Calculations on a neutral vacancy on the Zn sublattice in ordered Mg2.5Zn0.5Ag2 [No. 123] (40-atom supercell, referenced to the pure elements) with BEEF-vdW (remark: doubtful: it includes the strain energy of another functional's geometry) yield a formation enthalpy of 0.5 eV.

With PET-OMat-S (machine-learned potential), we obtain for a neutral vacancy on the Ni sublattice in Ni3Ga7 intermetallic [No. 229] (Ga-rich case, periodic cell with 40 atoms) a formation enthalpy of 0.4 eV.